{"formula": "CH3CH(CH3)O ligand dissociation Ti(CH3CH(CH3)O)4* → Ti(CH3CH(CH3)O)3* + CH3CH(CH3)O* on the Si-terminated (111) surface of C54 TiSi2 at an Cl precoverage of 7.7 nm⁻²", "case": "surface cell area 1.82 nm²", "xc": "harmonic transition-state theory on optB88-vdW//rev-vdW-DF2", "remark": "the same calculation in rev-vdW-DF2 missed its lab check on clean surfaces' barriers; the surface itself rearranges; the layer rearranges into a higher form than its reference, and a lower one may exist; may include a further rebuilding of the surface; any barrier to entering the layer is left out; may be too fast, as any rise to the separated fragments isn't counted", "decadic logarithm of the reactive sticking coefficient at 300 °C in the absence of blocking by the layer": -9.7}
{"formula": "HCHO* → CH2* + O* on Ru(0001) with 1.9 chd per nm²", "case": "1.59 nm² cell, chd: 1,3-cyclohexadiene", "xc": "harmonic transition-state theory on optB88-vdW//rev-vdW-DF2", "remark": "the same calculation in rev-vdW-DF2 missed its lab check on clean surfaces' barriers; any barrier to entering the layer is left out", "decadic logarithm of the reactive sticking coefficient at 300 °C in the absence of blocking by the layer": -0.1}
{"formula": "SiH3Cl* → SiH3* + Cl* on NbSi2(10-12), Si-terminated, 3.9 N(CH3)2 nm⁻² precoverage", "case": "surface cell area 1.53 nm²", "xc": "harmonic transition-state theory on rev-vdW-DF2", "remark": "this method missed its lab check on clean surfaces' barriers; the layer rearranges into a higher form than its reference, and a lower one may exist; any barrier to entering the layer is left out; only an estimate, as no saddle converged", "decadic logarithm of the reactive sticking coefficient at 300 °C in the absence of blocking by the layer": -3.0}
{"formula": "reaction Mo(CH2CHCH2)Cp(CO)2* → Mo(cyclo[CCHCHCHCH])(CH2CHCH2)(CO)2* + H* on Mo(321) precovered with 1.8 CH2CHCH2 per nm²", "case": "surface cell area 1.67 nm²", "xc": "harmonic transition-state theory on optB88-vdW//rev-vdW-DF2", "remark": "the same calculation in rev-vdW-DF2 missed its lab check on clean surfaces' barriers; the layer rearranges into a higher form than its reference, and a lower one may exist; the search may have missed a lower arrangement of the layer; may be too fast, as any rise to the separated fragments isn't counted", "decadic logarithm of the reactive sticking coefficient at 300 °C in the absence of blocking by the layer": 0.0}
{"formula": "loss of one H atom from adsorbed Ir(CH2CHCH2)(CO)3 to the Ir(111) surface, leaving Ir(CH2CHCH)(CO)3* and H*, at a CO precoverage of 5.6 per nm²", "case": "surface cell area 1.61 nm²", "xc": "harmonic transition-state theory on rev-vdW-DF2", "remark": "this method missed its lab check on clean surfaces' barriers; the barrier may be far too high, as the path may not begin at the reactant's lowest pose; may be too fast, as any rise to the separated fragments isn't counted", "decadic logarithm of the reactive sticking coefficient at 300 °C in the absence of blocking by the layer": 0.0}
{"formula": "the reaction Al(CH3)2Cl* → Al(CH3)Cl* + CH3* on Al-terminated γ-TiAl(110) precovered with 6.6 I per nm²", "case": "1.37 nm² cell", "xc": "harmonic transition-state theory on optB88-vdW//rev-vdW-DF2", "remark": "the same calculation in rev-vdW-DF2 missed its lab check on clean surfaces' barriers; the saddle has no imaginary mode on a rigid slab; the surface itself rearranges; the layer rearranges into a higher form than its reference, and a lower one may exist; may include a further rebuilding of the surface; may be too fast, as any rise to the separated fragments isn't counted", "decadic logarithm of the reactive sticking coefficient at 300 °C in the absence of blocking by the layer": -20.3}
{"formula": "dissociation of adsorbed H2O2 into 2 adsorbed OH on Rh(111) at a Cl precoverage of 6.0 nm⁻²", "case": "surface cell area 1.01 nm²", "xc": "harmonic transition-state theory on RPBE//rev-vdW-DF2", "remark": "the saddle has no imaginary mode on a rigid slab; any barrier to entering the layer is left out; the saddle is mainly another motion than the bond's breaking", "decadic logarithm of the reactive sticking coefficient at 300 °C in the absence of blocking by the layer": -6.1}
{"formula": "Al(CH3)2Cl* → Al(CH3)2* + Cl* on Al/Ni-terminated NiAl(110) with 3.0 EtCp/nm² preadsorbed", "case": "surface cell area 1.64 nm²", "xc": "harmonic transition-state theory on rev-vdW-DF2", "remark": "this method missed its lab check on clean surfaces' barriers; getting through the layer probably has a higher barrier; may be too fast, as any rise to the separated fragments isn't counted", "decadic logarithm of the reactive sticking coefficient at 300 °C in the absence of blocking by the layer": -8.5}
{"formula": "decomposition of SiHCl3* to SiCl3* + H* over silicon-terminated Mo3Si(110) with preadsorbed fluorine (14.8 atoms/nm²)", "case": "surface cell area 1.35 nm²", "xc": "harmonic transition-state theory on RPBE//rev-vdW-DF2", "remark": "the layer has a lower arrangement that the search missed; the surface itself rearranges; counts from the reactant's rearranged layer; the top may be too high, as its layer is in a higher form than the reactant's; may include a further rebuilding of the surface; the barrier may be too low, as DFT didn't follow the whole path", "decadic logarithm of the reactive sticking coefficient at 300 °C in the absence of blocking by the layer": -28.9}
{"formula": "Co(CO)3(NO)* → Co(CO)3* + NO* over CoSi(100) terminated by Co and Si, CO precoverage 3.4 nm⁻²", "case": "surface cell area 1.17 nm²", "xc": "harmonic transition-state theory on rev-vdW-DF2", "remark": "this method missed its lab check on clean surfaces' barriers; the barrier may be too high, as the path starts above the reactants' lowest state; may be too fast, as any rise to the separated fragments isn't counted", "decadic logarithm of the reactive sticking coefficient at 300 °C in the absence of blocking by the layer": 0.0}
{"formula": "reaction SiHCl3* → SiCl3* + H* on Si-terminated IrSi(011) (axes b < a < c) precovered with 2.5 CH2CHCH2 per nm²", "case": "surface cell area 1.57 nm²", "xc": "harmonic transition-state theory on RPBE//rev-vdW-DF2", "remark": "the saddle has no imaginary mode on a rigid slab; may be too fast, as any rise to the separated fragments isn't counted", "decadic logarithm of the reactive sticking coefficient at 300 °C in the absence of blocking by the layer": -17.9}
{"formula": "Al(CH3)3* → Al(CH3)2* + CH3* on Br-precovered, Al-terminated Al3Ta(110) (7.2 Br/nm²)", "case": "surface cell area 1.4 nm²", "xc": "harmonic transition-state theory on rev-vdW-DF2", "remark": "this method missed its lab check on clean surfaces' barriers; the layer has a lower arrangement that the search missed; the surface itself rearranges; counts from the reactant's rearranged layer; may include a further rebuilding of the surface; any barrier to entering the layer is left out", "decadic logarithm of the reactive sticking coefficient at 300 °C in the absence of blocking by the layer": -6.4}
{"formula": "SiH2Cl2* → SiH2Cl* + Cl* on Ni/Si-terminated NiSi(111) with 1.9 Me-amd per nm²", "case": "1.54 nm² cell, Me-amd: N,N'-dimethylacetamidinate", "xc": "harmonic transition-state theory on RPBE//rev-vdW-DF2", "remark": "the search may have missed a lower arrangement of the layer; getting through the layer probably has a higher barrier; an earlier saddle may be higher", "decadic logarithm of the reactive sticking coefficient at 300 °C in the absence of blocking by the layer": -9.5}
{"formula": "the reaction Pt(CH3)3(Cp)* → Pt(cyclo[CCHCHCHCH])(CH3)3* + H* on Si-terminated PtSi(011) (axes b < a < c) precovered with 15.8 Si per nm²", "case": "1.58 nm² cell", "xc": "harmonic transition-state theory on RPBE//rev-vdW-DF2", "remark": "the search may have missed a lower arrangement of the layer; the barrier may be far too high, as the top wasn't joined to the reactant; no saddle, as the path falls straight to the products; may be too fast, as any rise to the separated fragments isn't counted", "log10 of the reactive sticking coefficient at 300 °C": -15.4}
{"formula": "SiH2Cl2* → SiH2Cl* + Cl* on TaSi2(10-12), Si-terminated, 7.9 CH3 nm⁻² precoverage", "case": "surface cell area 1.53 nm²", "xc": "harmonic transition-state theory on rev-vdW-DF2", "remark": "this method missed its lab check on clean surfaces' barriers; the layer has a lower arrangement that the search missed; the surface itself rearranges; the layer rearranges into a higher form than its reference, and a lower one may exist; the barrier may be far too high, as the top wasn't joined to the reactant; no saddle, as the path falls straight to the products; further bonds break past the saddle", "decadic logarithm of the reactive sticking coefficient at 300 °C in the absence of blocking by the layer": -21.5}
{"formula": "AlI3(ad) → AlI2(ad) + I(ad) on Al/Rh-terminated RhAl(110) precovered with PF3 at 3.0 × 10¹⁴ cm⁻²", "case": "surface cell area 1.01 nm²", "xc": "harmonic transition-state theory on optB88-vdW//rev-vdW-DF2", "remark": "the same calculation in rev-vdW-DF2 missed its lab check on clean surfaces' barriers; the layer rearranges into a higher form than its reference, and a lower one may exist; no saddle, as the path falls straight to the products; may be too fast, as any rise to the separated fragments isn't counted", "decadic logarithm of the reactive sticking coefficient at 300 °C in the absence of blocking by the layer": 0.0}